## VSi2 (space group P6222), N trapped at a vacancy of V, N next to 4 Si
DFT-r2SCAN results
vibrational energy ħω of N in the fixed host (lowest of three modes): 44 meV
vibrational energy ħω of N in the fixed host (middle of three modes): 54 meV
vibrational energy ħω of N in the fixed host (highest of three modes): 77 meV

## hexagonal HfB2 (space group P6/mmm), N diffusing interstitially, at the highest-energy saddle point for 3D diffusion, N coordinated by 2 B and 3 Hf
DFT-r2SCAN results
vibrational energy ħω of N in the fixed host (lower of two modes across the path): 98 meV
vibrational energy ħω of N in the fixed host (higher of two modes across the path): 98 meV